adsorbed H2O2 on a bare α-Al2O3 (0001) surface, not dissociated, surface concentration 0.73E14 cm-2 | r2SCAN+rVV10 | shortest bond from adsorbate O to surface Al: 1.93 Å | shortest hydrogen bond (O-H···O, from the adsorbate's H to the acceptor): 1.72 Å | largest change in O-H bond length on adsorption: 0.038 Å | largest change in O-O bond length on adsorption: 0.006 Å
OH adsorbed on the clean RuAl(110) surface, not dissociated, surface concentration 1.00E14 cm-2 | vdW-DF2 | shortest bond from adsorbate O to surface Al: 1.84 Å